Computed values

- P-doped 3C-SiC (F-43m) with 6.25% of the C sites substituted (3.0×10²¹ cm⁻³), neutral dopants in a periodic supercell, undoped r2SCAN lattice parameters, without SOC: DFT-r2SCAN (remark: the same calculation in HSE06 missed its lab check; the Fermi level is uncertain) Fermi level above the valence band edge 2.394 eV
- the gas-phase reaction B(NEtMe)3 → BH(NEtMe)2 + MeN=CHMe: ωB97M(2)//PBE0-D3(BJ) (remark: not checked against measurements) reaction enthalpy at 298 K 137.9 kJ/mol
- O/TiN(111) (1 ML in bulk-continuation N sites, 1/3 of the O present as OH), C atom (bonded to 3 H and O; one of 4 alike) of intact adsorbed Hf(OMe)4, coverage = 1.08/nm2: PBEsol ΔSCF on r²SCAN+rVV10 geometries (remark: not checked against measurements; an idealized termination; the hole is probably overscreened in this small cell) core-level C 1s binding-energy shift (relative to C bonded to 3 H and O in gaseous Hf(OMe)4, after adding the adsorbate-free surface's work function) -0.93 eV
- amorphous InGaZnO4 with 6.9 OH per nm², reaction O-H* + O-HfCl3* → (O)2HfCl2* + HCl (later ligand exchange; following O-H* + HfCl4 → O-HfCl3* + HCl; the grafted Hf is bonded to one O and one OH of the surface), 1.16 nm² cell: ωB97M-V//r²SCAN+rVV10 (remark: r2SCAN+rVV10 missed its lab check on barriers; a higher saddle may lie on the way; no saddle was found; one patch of a glass that a learned potential made) activation barrier 1.50 eV
- GaN (gallium nitride), vacancy–vacancy complex (V_N–V_Ga), charge +3, spin 3/2, about Cs symmetry, nucleus: Ga with 4 N at 1.93 to 1.94 Å, 1.94 Å from the atom with the most spin, mean of 2 alike, the higher in isotropic coupling's size of 2 such: DD-PBE0 on HSE06 geometries (remark: a state with opposed spins is lower; the ground state is unsure; the isotropic part lacks core polarization) isotropic ⁶⁹Ga hyperfine coupling a -34.2 MHz, axial ⁶⁹Ga hyperfine coupling b (A∥ = a + 2b) -0.42 MHz
- WCl5(AsH3)⁻(g) → WCl4(AsH3)⁻(g) + Cl(g): ωB97M-V//ωB97X-D3(BJ) (remark: not checked against measurements; far from the other functionals) dissociation energy at 0 K 3.77 eV
- the reaction N2H4* → NH2NH* + H* on Mo(110) precovered with 7.1 NH per nm², 1.12 nm² cell: harmonic transition-state theory on rev-vdW-DF2 (remark: this method missed its lab check on clean surfaces' barriers; the layer has a lower arrangement that the search missed; the layer rearranges into a higher form than its reference, and a lower one may exist; the search may have missed a lower arrangement of the layer; any barrier to entering the layer is left out) log10 of the reaction probability per collision from the gas (300 °C, if the layer doesn't block it) -0.1
- CCHN on Al/Ni-terminated NiAl(110): rev-vdW-DF2 (remark: this method missed its lab check) formation energy (against CH4(g), NH3(g) and H2(g)) 3.61 eV
- the reaction Ta(cyclo[CCHCHCHCH])(Cp)* → Ta(Cp)* + cyclo[CCHCHCHCH]* on Si-terminated TaSi2(10-12): rev-vdW-DF2 Ta-C distance in the transition state (breaking bond) 2.93 Å, magnitude of the transition state's imaginary frequency (rigid slab) 143 cm-1, net Bader charge on the adsorbate in the transition state -0.07 e, zero-point correction to the forward barrier -0.02 eV
- Si2N2O/Si(001) stack, O atom (bonded to 2 Si at 1.64 Å with an angle of 131°; 0.6 Å into the amorphous Si2N2O from the interface) in a stack: r²SCAN ΔSCF on HSE06 geometries (remark: atoms' shifts narrowly missed their lab check; one small model of the interface) core-level O 1s binding-energy shift (relative to the mean line inside the amorphous Si2N2O) -0.31 eV
- bare Ru(0001), reaction Ru(EtCp)2 → C14H17Ru* + H* (by C-H scission; Ru(EtCp)2 = bis(ethylcyclopentadienyl)ruthenium) at a full inhibitor layer of diethyl disulfide (bound by Et2S2 → 2 C2H5S*; 2.5 per nm²), less one molecule per cell,, 1.57 nm² cell, gas at 10 Pa: transition-state theory on optB88-vdW//r²SCAN+rVV10 (remark: not checked against measurements; with estimated vibrations) Arrhenius activation energy of the reaction from the adsorbed state (250 °C) 0.25 eV, log10 of the rate constant of the reaction from the adsorbed state in s⁻¹ (250 °C) 10.4, log10 of the reverse rate constant in s⁻¹ (250 °C) 5.8, log10 of the reaction probability per collision (250 °C) 0.0
- vacant Si site on the Si-terminated (011) facet of PdSi (structure type MnP), bulk-truncated surface, most stable termination: r²SCAN + transition-state theory with r²SCAN vibrations (remark: this method missed its lab check on pure metals' adatoms; this ideal face wouldn't be stable in equilibrium) log10 of the defect's own diffusion coefficient in cm²/s at 300 °C (across [100]) -12.5, log10 of the surface mass-transport diffusivity δD in cm³/s at 100 °C (across [100], stoichiometric crystal) -30.7, log10 of the surface mass-transport diffusivity δD in cm³/s at 300 °C (across [100], stoichiometric crystal) -23.6, log10 of the surface mass-transport diffusivity δD in cm³/s at 400 °C (across [100], stoichiometric crystal) -21.6
- pristine p(2×2) Si(100) with tilted dimers versus an amorphous Al2O3 surface with a coverage of 7.2 OH per nm², initial uptake of AsH3 with no inhibitor, precursor supplied at 10 Pa: transition-state theory on rev-vdW-DF2//r²SCAN+rVV10 (no better than guessing on published processes) (remark: this method missed its lab check on sticking probabilities; first steps on ideal surfaces, not a film's selectivity; one patch of a glass that a learned potential made; the limits are for a further step that takes 1 s or no time; the slab has a lower form; this approach missed its lab check on selectivity; uptake on Al2O3 may be too low) lower limit of log10 of the uptake rate on bare Si over that on Al2O3 (400 °C) 7.8, lower limit of log10 of the uptake rate on bare Si over that on Al2O3 (500 °C) 5.0, lower limit of log10 of the uptake rate on bare Si over that on Al2O3 (600 °C) 2.9, upper limit of log10 of the uptake rate on bare Si over that on Al2O3 (400 °C) 16.9, upper limit of log10 of the uptake rate on bare Si over that on Al2O3 (500 °C) 16.6, upper limit of log10 of the uptake rate on bare Si over that on Al2O3 (600 °C) 16.3
- rutile TiO2 with 2 Al for Ti and 1 O vacancy in 16 formula units, lowest arrangement found, (101) film strained 50% of the way to the lattice of RuO2, space group P1, the ideal rutile cell's axes: DFT-PBEsol (remark: not checked against measurements; the rutile cell can't hold a distortion that may lower it; for one orientation of the dopants; undoped rutile TiO2 comes out much too soft; includes local shifts around the defects) mean polar displacement of Ti along a 0.034 Å, mean polar displacement of Ti along b 0.034 Å, mean polar displacement of Ti along c 0.024 Å
- zinc-blende GaSb (F-43m), La on Ga's site: DD-RSH-CAM (remark: an unsure finite-size correction; not converged with the cell's size; spin-orbit coupling matters here, and is left out; less sure for a partly filled d or f shell; a charge may not be stable) transition level above valence band (+2/0) 0.17 eV, transition level below conduction band (+2/0) 0.84 eV
- CdTe (cadmium telluride): PBEsol (partly with r²SCAN force constants) highest phonon frequency 4.87 THz, direction-averaged slow transverse sound speed 1.49 km/s, direction-averaged fast transverse sound speed 1.81 km/s, direction-averaged longitudinal sound speed 3.26 km/s
- otherwise H-terminated Si0.5Ge0.5(001)-(2×1), coherently strained to Si (−2.0% strain), reaction Ge2H6(g) → GeH3* + GeH3* (dissociative adsorption; GeH3 goes to the Si atom and GeH3 to the Ge atom) at the two atoms of one dimer (bare Si and bare Ge), surface cell area 2.36 nm²: r²SCAN+rVV10 (remark: not checked against measurements; one random arrangement of the alloy) adsorption energy before reaction (negative if bound) -0.63 eV, reaction energy (from the separated reactants to the product, at the best site found) -2.36 eV
- Σ9 (110) twist grain boundary in bcc Nb: r²SCAN + Landauer transport (remark: this method missed its lab check) specific resistance 0.703 fΩ m², mean electron reflection probability 56.8 %, Landauer conductance per area 0.8078 ×10¹⁵ S/m²
- RuAl (ruthenium aluminide) (Pm-3m, #221), off-center O_Ru: LAK + defect scattering theory (remark: not checked against measurements) residual resistivity in the dilute limit 10.1 μΩ cm per at.%
- clean (10-10)-oriented AlN surface, intact adsorbed HfCl4, coverage = 1.08/nm2: r²SCAN on r²SCAN+rVV10 geometries shift of the vacuum level by the adsorbate (relative to the adsorbate-free surface) 0.25 eV
- hydroxylated m-HfO2(-111) with terminal and bridging OH coverages of 2.3 and 2.3 nm⁻², C atom (bonded to H and 2 C; one of 5 alike) of intact adsorbed benzaldehyde, coverage = 0.76/nm2: HSE06 ΔSCF on r²SCAN+rVV10 geometries (remark: not checked against measurements) core-level C 1s binding-energy shift (relative to C bonded to H and 2 C in gaseous benzaldehyde, 1.39 and 1.39 Å from its heavy neighbours) -0.06 eV
- isolated slab of 10 cation layers cleaved from bulk rutile GeO2 (P42/mnm) along the (001) plane, adsorbate-free: PBEsol on r²SCAN+rVV10 geometries (remark: not checked against measurements) surface energy (mean of both faces) 2.15 J/m², energy relative to the bulk rutile (P42/mnm) phase 521.8 meV per cation, magnitude of the difference between its faces' vacuum levels 0.01 eV
- gas-phase reaction WBr3 → WBr2 + Br: CCSD(T)//PBE0-D3(BJ) (remark: not checked against measurements; a ground state's spin is unsure) reaction enthalpy at 298 K 361.2 kJ/mol
- Co at the coincidence interface of Ru(0001) with bcc Ta(110), one solute atom per 0.76 nm², matched at 6:5 surface cells, rotated by 19.5°, Ta strained by 0.2% and -1.8%: RPBE (remark: not checked against measurements; an idealized interface, with no sites tried inside the Ta) segregation energy from a substitutional site in bulk Ru (negative if bound) (most stable site) -0.21 eV
- an O vacancy near the interface of amorphous SiO2 on amorphous InGaZnO4, 4.3 Å into the amorphous InGaZnO4 from interface 2, at a site bonded to 4 Zn, Fermi level at the VBM of amorphous InGaZnO4, against O2 molecules: DFT-HSE06 (remark: one site in one model; not checked against measurements) formation energy (charge +1) 1.28 eV
- amorphous HfO2 on amorphous SiO2, Si atom (bonded to 4 O at 1.58 to 1.63 Å; 3.4 Å from the defect's centre; 1.5 Å into the amorphous SiO2 from the interface) at Ti on Hf's site (charge 0; 0.4 Å into the amorphous HfO2 from the interface) in a stack: HSE06 ΔSCF (remark: atoms' shifts narrowly missed their lab check; one small model of the interface; the frozen core made Si's shifts 12% too large in test molecules) core-level Si 2p binding-energy shift (relative to the mean line inside the amorphous SiO2 without the defect) -0.41 eV
- gaseous ReOBr, name: bromooxorhenium: PBE0-D3(BJ)//ωB97X-D3(BJ) electronic energy of the quintet relative to the triplet 0.20 eV
- third TS of the aqueous GeCl3-OGeH3 + HF reaction (Ge-O bond-breaking pathway, cluster model of GeO2), 3 further explicit waters, etchant at 1 mol/L, associative path; at this point: Ge-O breaks and H transfer: B3LYP-D4/C-PCM Ge-O distance (bond to the leaving group) 3.092 Å, magnitude of the imaginary frequency 34 cm-1
- lone ruthenium adatom on monolayer MoS2: DFT-PBEsol (remark: the same calculation in r2SCAN+rVV10 missed its lab check on metal adatoms) adsorption energy from the free atom (negative if bound) -3.760 eV
- the gas-phase dissociative ionization e⁻ + Sn(iPr)(NMe2)3 → Sn(iPr)(NMe2)2⁺ + NMe2 + 2 e⁻: B2GP-PLYP-D3(BJ)//ωB97X-D3(BJ) (remark: not checked against measurements) thermochemical threshold energy at 0 K 8.41 eV
- clean Cu(110) surface after uptake of 8.4 Br atoms/nm², reaction Br(g) → Br(surface), surface unit cell of 0.72 nm²: r²SCAN+rVV10 (remark: this method missed its lab check) mean reaction energy (from zero up to this coverage) -3.28 eV
- a-TiO2 with a surface OH coverage of 4.1 per nm², reaction O-[C3H9Si]* + MoO2Cl2 → O-MoOCl2(O[C3H9Si])* at a full inhibitor layer of (dimethylamino)trimethylsilane (bound by SiMe3(NMe2) + H* → SiC3H9* + C2H7N; 3.4 per nm²), A = 1.46 nm², P = 10 Pa: transition-state theory on optB88-vdW//r²SCAN+rVV10 (remark: not checked against measurements; one patch of a glass that a learned potential made; the product can fall back, so it assumes a further step that takes 1 s; with estimated vibrations) log10 of the net rate per site in s⁻¹, ignoring competing reactions (250 °C) -8.7, log10 of the net rate per site in s⁻¹, ignoring competing reactions (400 °C) -9.8, log10 of the net rate per site in s⁻¹, ignoring competing reactions (550 °C) -10.5